Calculated properties

## low-density non-crystalline InGaZnO₄ (mass density 5.53 g/cm³), O atom (bonded to 1 In, 1 Ga and 1 Zn; 3.47 Å from the defect) at an O vacancy (charge +2; the missing O was bonded to 2 In and 1 Zn; nearest metals Zn at 2.8 Å, In at 2.9 Å, Zn at 3.2 Å, In at 3.3 Å and Ga at 3.6 Å)
r²SCAN results
remark: not checked against measurements; a learned potential made the glass; without the cell's charged background, about 0.2 eV higher per unit of positive charge; with the core hole its sign may differ
O 1s binding energy shift in the initial-state approximation, relative to the O mean in the pristine film: -0.22 eV
O 1s binding energy shift without final-state effects, relative to the same atom in the absence of the defect: 0.07 eV